Calculated properties

HSE06 run on Ag3F4 [P63/m] finished: computed band gap = 0.00 eV
HSE06 run on triclinic Mo4Eu2O15 [No. 2] finished: computed band gap = 2.87 eV
r2SCAN run on tetragonal Pd6TiHf [No. 123] finished: computed band gap = 0.00 eV
HSE06 run on triclinic ScSe2 [No. 2] finished: computed band gap = 1.63 eV
r2SCAN run on gallogermanate bromide sodalite (Ga3Na4Ge3O12Br) finished: computed band gap = 4.08 eV
r2SCAN run on tetragonal Zn4Au5Ni [No. 123] finished: computed band gap = 0.00 eV
r2SCAN+U run on SrNpO2(SeO3)2 [P-1] finished: computed band gap = 1.87 eV
HSE06 run on zircon-type PaSiO4 finished: computed band gap = 2.66 eV
HSE06 run on tetragonal ZnCa2O2Br2 [No. 139] finished: computed band gap = 3.43 eV
r2SCAN run on orthorhombic MgBa4SbO8 [No. 65] finished: computed band gap = 0.00 eV
r2SCAN+rVV10 run on rhombohedral CrMnTe3 [No. 148] finished: computed band gap = 0.00 eV
HSE06 run on triclinic Cu3OF5 [No. 1] finished: computed band gap = 1.49 eV
r2SCAN run on Na2HgPb [Cmcm] finished: computed band gap = 0.00 eV
r2SCAN+rVV10 run on Hg2CrTa2Se6 [C2/m] finished: computed band gap = 0.00 eV
HSE06 run on triclinic C2H10Ga2Ge4N2O12 [No. 2] finished: computed band gap = 5.67 eV
r2SCAN+U run on trigonal NiCaSrF6 [No. 163] finished: computed band gap = 5.53 eV
HSE06 run on orthorhombic FeLuCsS3 [No. 63] finished: computed band gap = 2.03 eV
HSE06 run on CsKYb2P2 [P4mm] finished: computed band gap = 1.44 eV
r2SCAN+rVV10 run on monoclinic C14H13NO4 [No. 7] finished: computed band gap = 2.80 eV
r2SCAN run on cubic AlCuY2 [No. 225] finished: computed band gap = 0.00 eV
r2SCAN run on monoclinic OsSc4Cl4 [No. 15] finished: computed band gap = 0.86 eV
r2SCAN+rVV10 run on Cs2OsBr2F4 [Fmmm] finished: computed band gap = 0.59 eV
HSE06 run on rhombohedral Ba2CaB2O6 [No. 166] finished: computed band gap = 6.01 eV
HSE06 run on monoclinic HoRbGeS3 [No. 11] (remark: 4f levels left out) finished: computed band gap = 1.75 eV
HSE06 run on monoclinic WAgBa2O6 [No. 12] finished: computed band gap = 1.87 eV
HSE06 run on tetragonal Ba3Si2 [No. 96] finished: computed band gap = 0.72 eV
HSE06 run on monoclinic Re2AgKO8 [No. 12] finished: computed band gap = 4.14 eV
r2SCAN run on Ga3Na4Si3O12Br sodalite finished: computed band gap = 4.81 eV
HSE06 run on trigonal LiKIBr [No. 156] finished: computed band gap = 5.40 eV
HSE06 run on triclinic C13H14BrN3O2 [No. 2] finished: computed band gap = 4.30 eV
HSE06 run on monoclinic Pt2SrSb2 [No. 11] finished: computed band gap = 0.00 eV [experimental value: Pt2SrSb2 (phase not stated): band gap 0 eV (a metal, no gap)]
r2SCAN run on HfPtCuAl [F-43m] finished: computed band gap = 0.00 eV